DFT-LDA gives tetragonal TaMoN (space group P4/nmm) (remark: doubtful: it includes the strain energy of another functional's geometry) an E_form of -1.05 eV/atom.

AM05 predicts that Hg4ZnTe5 (space group I-4m2) has an E_form of -0.19 eV/atom.

rev-vdW-DF2 predicts that monoclinic HfMoSe2Te2 (space group P2/m) has an E_form of -0.59 eV/atom.

PBE+U gives monoclinic AgV3O8 (space group P2_1/m) an E_form of -2.08 eV/atom.

GGA-PBE gives rhombohedral TlInV2O6 (space group R-3) (ordered, space group R-3, 0% unlike pairs) an E_form of -1.58 eV/atom.

vdW-DF-C09 predicts that monoclinic FeTi2Te3Se (space group Cm) has an E_form of -0.59 eV/atom.

PET-OMat-S (machine-learned potential) predicts that rhombohedral In2PAs (space group R-3m) has an E_form of -0.01 eV/atom.

r2SCAN+D3(BJ)-ATM gives triclinic In4NPAs2 (space group P1) (ordered, space group P1, 50% unlike pairs) (remark: doubtful: it includes the strain energy of another functional's geometry) an E_form of -0.19 eV/atom.

SCAN gives trigonal Pd3AgCoIn (space group P3m1) (remark: doubtful: it includes the strain energy of another functional's geometry) an E_form of -0.11 eV/atom.

DFT-LDA gives orthorhombic HfTi3O8 (space group Immm) (remark: doubtful: it includes the strain energy of another functional's geometry) an E_form of -3.45 eV/atom.

GGA-PBEsol predicts that orthorhombic InGa2N2Sb (space group Imm2) has an E_form of -0.15 eV/atom.

GGA-PBE predicts that NaIrSi3 (space group I4mm) has an E_form of -0.22 eV/atom.

r²SCAN gives hexagonal CaHgGeSb2 (space group P-6m2) an E_form of -0.21 eV/atom.

PBE+U predicts that rhombohedral ScBiFe2O6 (space group R3) has an E_form of -2.22 eV/atom.

MACE-MPA-0 (machine-learned potential) predicts that tetragonal AuAgSb (space group P4/nmm) has an E_form of 0.01 eV/atom.

GGA-PBE predicts that hexagonal In2GaAlO6 (space group P-6m2) has an E_form of -1.99 eV/atom.